Calculated properties

## Y6Ge2SbS3 (C2/m)
r2SCAN meta-GGA results
bare Drude plasma energy: 3.17 eV
minimum unscreened ħω_p over polarizations: 3.01 eV
ħω of the lowest plasmon: 16.04 eV
solar absorptivity of the opaque material: 63 %
visible transmittance T_vis at a film thickness of 10 nm: 44 %
bandwidth of hyperbolic dispersion: 0.00 eV

## Ta3Pt (Pm-3n)
r2SCAN meta-GGA results
bare Drude plasma energy: 3.15 eV
solar absorptivity of the opaque material: 36 %
visible transmittance T_vis at a film thickness of 10 nm: 12 %
absorptive part ε_2 of the interband dielectric function averaged from 800 to 2500 nm: 49

## YRhGe3 (Pmn21)
r2SCAN meta-GGA results
bare Drude plasma energy: 2.27 eV
minimum unscreened ħω_p over polarizations: 1.74 eV
ħω of the lowest plasmon: 16.31 eV
solar absorptivity of the opaque material: 43 %
visible transmittance T_vis at a film thickness of 10 nm: 20 %
bandwidth of hyperbolic dispersion: 0.00 eV

## Mg5In2Sn (Immm)
r2SCAN meta-GGA results
bare Drude plasma energy: 7.35 eV
minimum unscreened ħω_p over polarizations: 7.18 eV
ħω of the lowest plasmon: 11.89 eV
plasmonic figure of merit −ε′/ε″ at 633 nm: 1.1
solar absorptivity of the opaque material: 20 %
visible transmittance T_vis at a film thickness of 10 nm: 14 %

## DyCuSi (P63/mmc)
r2SCAN meta-GGA results
bare Drude plasma energy: 2.94 eV
minimum unscreened ħω_p over polarizations: 2.09 eV
ħω of the lowest plasmon: 15.29 eV
plasmonic figure of merit −ε′/ε″ at 633 nm: 0.58
solar absorptivity of the opaque material: 46 %
visible transmittance T_vis at a film thickness of 10 nm: 43 %

## Y2AlTe (Cmcm)
r2SCAN+rVV10 results
bare Drude plasma energy: 2.74 eV
minimum unscreened ħω_p over polarizations: 2.20 eV
ħω of the lowest plasmon: 14.64 eV
solar absorptivity of the opaque material: 56 %
visible transmittance T_vis at a film thickness of 10 nm: 44 %
bandwidth of hyperbolic dispersion: 0.00 eV

## Hf2ZrZn6 (P6/mmm)
r2SCAN meta-GGA results
bare Drude plasma energy: 4.57 eV
minimum unscreened ħω_p over polarizations: 4.39 eV
ħω of the lowest plasmon: 15.70 eV
plasmonic figure of merit −ε′/ε″ at 633 nm: 0.05
solar absorptivity of the opaque material: 48 %
visible transmittance T_vis at a film thickness of 10 nm: 34 %

## YbOs2Si2 (I4/mmm)
r2SCAN meta-GGA results
bare Drude plasma energy: 3.23 eV
minimum unscreened ħω_p over polarizations: 2.41 eV
ħω of the lowest plasmon: 20.90 eV
solar absorptivity of the opaque material: 48 %
visible transmittance T_vis at a film thickness of 10 nm: 43 %
bandwidth of hyperbolic dispersion: 0.00 eV

## Pd8InBi2 (Immm)
r2SCAN meta-GGA results
bare Drude plasma energy: 4.46 eV
minimum unscreened ħω_p over polarizations: 3.56 eV
plasmonic figure of merit −ε′/ε″ at 633 nm: 0.45
solar absorptivity of the opaque material: 35 %
visible transmittance T_vis at a film thickness of 10 nm: 26 %
bandwidth of hyperbolic dispersion: 0.00 eV

## MgRh5Zn6 (Immm)
r2SCAN meta-GGA results
bare Drude plasma energy: 4.52 eV
minimum unscreened ħω_p over polarizations: 4.19 eV
ħω of the lowest plasmon: 13.43 eV
plasmonic figure of merit −ε′/ε″ at 633 nm: 0.27
solar absorptivity of the opaque material: 41 %
visible transmittance T_vis at a film thickness of 10 nm: 26 %

## Sr2Zn5Al (Cmcm)
r2SCAN meta-GGA results
bare Drude plasma energy: 3.64 eV
minimum unscreened ħω_p over polarizations: 2.85 eV
ħω of the lowest plasmon: 11.35 eV
plasmonic figure of merit −ε′/ε″ at 633 nm: 0.65
solar absorptivity of the opaque material: 31 %
visible transmittance T_vis at a film thickness of 10 nm: 31 %

## Y3MgZn2 (P4/mmm)
r2SCAN meta-GGA results
bare Drude plasma energy: 3.05 eV
minimum unscreened ħω_p over polarizations: 2.99 eV
ħω of the lowest plasmon: 12.30 eV
plasmonic figure of merit −ε′/ε″ at 633 nm: 0.11
solar absorptivity of the opaque material: 44 %
visible transmittance T_vis at a film thickness of 10 nm: 27 %

## La2ScPd2 (P4/mbm)
r2SCAN meta-GGA results
bare Drude plasma energy: 2.75 eV
minimum unscreened ħω_p over polarizations: 2.47 eV
ħω of the lowest plasmon: 10.74 eV
plasmonic figure of merit −ε′/ε″ at 633 nm: 0.11
solar absorptivity of the opaque material: 42 %
visible transmittance T_vis at a film thickness of 10 nm: 28 %

## Pt3Ga (P4/mbm)
r2SCAN meta-GGA results
bare Drude plasma energy: 3.60 eV
minimum unscreened ħω_p over polarizations: 3.19 eV
solar absorptivity of the opaque material: 40 %
visible transmittance T_vis at a film thickness of 10 nm: 13 %
bandwidth of hyperbolic dispersion: 0.00 eV
absorptive part ε_2 of the interband dielectric function averaged from 800 to 2500 nm: 38

## LaPt3In3 (P63/m)
r2SCAN meta-GGA results
bare Drude plasma energy: 3.06 eV
minimum unscreened ħω_p over polarizations: 2.56 eV
ħω of the lowest plasmon: 11.25 eV
plasmonic figure of merit −ε′/ε″ at 633 nm: 0.30
solar absorptivity of the opaque material: 40 %
visible transmittance T_vis at a film thickness of 10 nm: 32 %

## La3CuIn3Ge2 (P-62m)
r2SCAN meta-GGA results
bare Drude plasma energy: 2.63 eV
minimum unscreened ħω_p over polarizations: 2.57 eV
ħω of the lowest plasmon: 12.86 eV
solar absorptivity of the opaque material: 43 %
visible transmittance T_vis at a film thickness of 10 nm: 19 %
bandwidth of hyperbolic dispersion: 0.00 eV